DFT results

Crystal	Space group	Case	Theory	Remark	Result
Cs2TeCl6(110) (Fm-3m)/BaSnO3(110) (Pm-3m) stack	-	-	r2SCAN+rVV10 with HSE06 band edges	-	valence band step from BaSnO3 to Cs2TeCl6 0.914 eV; conduction band step from BaSnO3 to Cs2TeCl6 1.52 eV
Tl in contact with AlGaSb2(001)	-	-	r2SCAN with HSE06 band edges	this method failed a lab check: a barrier's change between two contacts on one III–V crystal; this method failed a lab check: a barrier's change between two nitrides or other such compounds on Si or Ge	Schottky barrier to the conduction band 0.653 eV; Schottky barrier to the valence band 0.195 eV
CaAuIn	Pnma	(210) surface	r2SCAN	-	surface energy per unit area 0.74 J/m²
Y2Si(100) surface	I4/mmm	-	r2SCAN	-	surface energy per unit area 1.09 J/m²
BaAl2Te4(100) (P4/nbm)/MoSe2(0001) (P63/mmc) junction	-	-	r2SCAN+rVV10	-	interfacial work of separation 0.196 J/m²; minimum interfacial distance 3.66 Å; interface dipole barrier -0.114 eV
BP(111)B (F-43m)/ZrSe2(0001) (P-3m1) stack	-	-	r2SCAN+rVV10 with HSE06 band edges	-	valence band step from ZrSe2 to BP 0.0227 eV; conduction band step from ZrSe2 to BP 1.13 eV
junction between β-Ga2O3 and β-In0.25Ga1.75O3 on β-Al0.5In0.5GaO3(010)	-	-	a dielectric-dependent hybrid+SOC	this method failed a lab check: barrier for holes	valence band step from β-In0.25Ga1.75O3 to β-Ga2O3 0.0805 eV
PtTe2/PbI2 bilayer	-	-	HSE06 with r2SCAN's spin-orbit shift	-	calculated band gap Eg of PbI2 2.54 eV; calculated band gap Eg of PtTe2 0.646 eV